Computed values

formation of RhH2(SiH3)(PF3)3 from RhH(PF3)3 and SiH4 by gas-phase oxidative addition by PW6B95-D3(BJ)//ωB97X-D3(BJ) (remark: the same calculation in ωB97M-V missed its lab check on transition metals' reaction enthalpies) -> enthalpy of reaction at 298 K -71.9 kJ/mol
AlN (wurtzite), Mg content 8.33% and Ti content 8.33% of cation sites, ε = -1% (biaxial), (0001) film, Al40Mg4Ti4N48 SQS supercell, collective wurtzite-to-wurtzite inversion via the layered-hexagonal geometry by r2SCAN+rVV10 (remark: this method missed its lab check; real films switch at far lower fields) -> intrinsic coercive field for forward switching, from the steepest slope of the energy path 35.0 MV/cm, ideal coercive field from the steepest point of the switching energy profile, backward 33.8 MV/cm
a-InGaZnO (In:Ga:Zn = 5:1:6), O atom (bonded to 1 In and 2 Zn at 1.86 to 2.03 Å), quenched structure 5, no defects by r2SCAN meta-GGA (remark: such values missed their lab check; a learned potential made the glass) -> NQCC C_Q for ¹⁷O 4.17 MHz, asymmetry parameter of the nuclear quadrupole interaction 0.57
SiClI3* → SiI3* + Cl* on the Si-terminated (10-11) surface of hexagonal MoSi2 by optB88-vdW//rev-vdW-DF2 (remark: the same calculation in rev-vdW-DF2 missed its lab check; the surface itself rearranges) -> activation barrier relative to the adsorbed reactant 0.87 eV, TS energy vs. gas-phase reactant 0.02 eV
zirconium monocarbide [Fm-3m], Pd diffusing by the vacancy mechanism, replacing zirconium, with a zirconium-site vacancy as its partner by r2SCAN meta-GGA (remark: not checked against measurements; a lower path may be missing; activation energies built on it missed their lab check) -> migration barrier in all three dimensions 4.51 eV, highest saddle-point energy for solute jumps, relative to the most stable solute–vacancy pair 4.27 eV
parallel-oriented bilayer of GeI2 undergoing interlayer sliding from AbC AbC to AbC BcA order, stacking listed bottom to top, anions in uppercase by DFT-LDA (remark: not checked against measurements; the LDA lacks long-range dispersion) -> interlayer binding energy per unit area in AbC AbC stacking 9.13 meV/Å^2
cubic Y2O3 [Ia-3], N on O's site next to a vacancy of O, charge 0, C1 symmetry by RPBE at r2SCAN's lattice -> average distance between the defect N atom and 4 neighboring Y atoms 2.244 Å
pristine AlN(10-10), F atom (bonded to Al of the surface) of reacted hexafluoroacetylacetone (enol) (split into C5H2F5O2 (on Al and N) and F (on Al)), θ = 1.08 nm⁻² by r2SCAN ΔSCF on r2SCAN+rVV10 geometries (remark: its lab check passed, but had no case like this; other products may be lower) -> F 1s core-level binding energy (CLBE, from the surface's pre-adsorption vacuum level, aligned to one measured peak) 688.72 eV
Si(100)-2×1 with the dangling bond of every dimer atom saturated by one F, etch step (*Si)2(*SiF)SiF → the surface without it + SiF2(g) (SiF2 leaving, with its neighbour's F; biaxially strained by +2%), simulation cell of 1.23 nm² by HSE06-D3(BJ)//r2SCAN+rVV10 (remark: for the first to leave a perfect terrace; its k-points omit Γ, so the gap may be too wide) -> calculated thin-slab E_gap incl. surface states after reaction and desorption of any volatile product 1.02 eV, slab HOMO energy vs. vacuum after reaction, with any gas-phase product removed -6.39 eV, lowest unoccupied energy level of the slab relative to vacuum after the reaction step and removal of any gaseous product -5.36 eV
clean Si0.5Ge0.5(100)-p(2×2) with buckled dimers, etch step (*Ge)2(*SiF)GeF → the surface without it + GeF2(g) (GeF2 leaving, with its neighbour's F; once the site has reacted with 1 F2), simulation cell of 1.22 nm² by HSE06-D3(BJ)//r2SCAN+rVV10 (remark: not checked against measurements; one random arrangement of the alloy; other bonds change too) -> reaction energy (to the separated products, at the best site found) 4.78 eV
initially clean Al(111) surface with F at a coverage of 7.3 × 10¹⁴ cm⁻², recoil ejection of AlF from the surface, 5.364 eV outward recoil normal to the surface applied to all of AlF including shared ligands, one trajectory, 7 Al-Al and 1 F-Al bonds to the surface, Al 4.69 Å below the highest atom, A = 0.83 nm², T = 0 K by r2SCAN molecular dynamics -> force on the AlF group directed back towards the surface at 12.7 fs 1.99 eV/Å, force on the AlF group directed back towards the surface at 23.1 fs 2.17 eV/Å, force on the AlF group directed back towards the surface at 37.01 fs 1.77 eV/Å, force on the AlF group directed back towards the surface at 53.89 fs 1.50 eV/Å, force on the AlF group directed back towards the surface at 74.13 fs 0.96 eV/Å, force on the AlF group directed back towards the surface at 97.78 fs 0.80 eV/Å
tellurium-I, Co in an interstitial position (Co_i) by HSE06 hybrid DFT (remark: a lower state may be missing; a further charge may be stable; this method missed its lab check) -> highest stable charge state 1 e, minimum stable charge q_min 0.00 e
reaction Ir(CH2CHCHCH2)(Cp)* → Ir(Cp)* + CH2CHCHCH2* on Ir(111) precovered with 1.9 (Cp) per nm², in-plane cell area 1.61 nm² by r2SCAN+rVV10//rev-vdW-DF2 (remark: the same calculation in rev-vdW-DF2 missed its lab check on clean surfaces' barriers; the layer has a lower arrangement that the search missed; DFT didn't follow the whole path; it binds differently on the clean surface; the clean surface's value is doubtful) -> transition-state energy relative to that on the clean surface, both referenced to the gas phase 1.17 eV
ordered Ga0.5Al0.5Sb [P-4m2], vanadium atom occupying an Al lattice site, ordered alloy, at the chemical-potential limit that minimizes the defect formation energy, μ_V = -0.36 eV and μ_Al = -0.36 eV referenced to the elements by r2SCAN+rVV10 with HSE06 band edges (remark: not checked against measurements) -> E_f(q = 0, EF = E_VBM) 1.28 eV, E_f(q = -1, EF = E_VBM) 2.26 eV, defect formation energy with EF halfway between the VBM and CBM 1.28 eV
Hf(HCl)(NH2)Cl adsorbed on Hf/N-terminated HfN(100) by rev-vdW-DF2 (remark: some starts fell apart, so it may be short-lived) -> d(Hf_ads–N_surf), shortest 2.09 Å, minimum Hf(ads)-Hf(surf) bond distance 3.11 Å, d(Cl_ads–Hf_surf), shortest 2.69 Å, d(N_ads–Hf_surf), shortest 2.29 Å, longest Hf-Cl bond length in the adsorbate 2.87 Å, length of the Cl–H bond in the adsorbed state 1.31 Å
a-In-Ga-O (cation ratio In:Ga = 1:2), O atom (bonded to 2 In and 1 Ga at 1.89 to 2.15 Å), quenched structure 8, no defects by HSE06 on r2SCAN geometries (remark: such values missed their lab check; a learned potential made the glass) -> NQCC C_Q for ¹⁷O 5.18 MHz